First-principles data

[GGA-PBE] Al3Ga4O12Sc (space group R3, #146) (remark: doubtful: it includes the strain energy of another functional's geometry): formation energy = -2.41 eV/atom